Computed values

## F/O/Ir(111) with θ_O = 0.25 ML (fcc, 2×2) and 11.8 F nm⁻², removal of one surface atom as IrF6(g), 1.02 nm² slab cell
rev-vdW-DF2//r2SCAN+rVV10 results
remark: not checked against measurements; a rebuilt layer, which a real surface needn't reach; an upper bound; r2SCAN+rVV10's magnetism here may be an artefact
removal energy (at the easiest site found, with any ligands taken from the surface): 2.39 eV

## face-centered cubic Au, Be_Au defect
r2SCAN results
remark: the same calculation in PBEsol missed its lab check
lowest principal value of the elastic dipole (positive if it expands the crystal): -4.7 eV
middle principal value of the elastic dipole (positive if it expands the crystal): -4.7 eV
highest principal value of the elastic dipole (positive if it expands the crystal): -2.9 eV